Computed values

Calculations on a (100) film of Nb3W4Mo4 (about 14 Å thick (on the ordered crystal's own axes)) with HISS yield a work function of 4.47 eV.
With BEEF-vdW, we obtain for the (001) surface of Ti2IrRh (Cmcm) (4.3 Å film) a work function of 4.45 eV.
Calculations on a (101̄0) thin film of La₃CoAl₃Si₂ (lanthanum cobalt aluminum silicide) (film thickness ~12 Å, plane indexed on the ordered lattice, Sc replacing the outermost La atoms) with rMS-RPBEl yield a work function of 3.65 eV.
With DFT-r2SCAN, we obtain for the (110) surface of V2Ir3Al (P4/mmm) (5.9 Å film) a work function of 4.91 eV.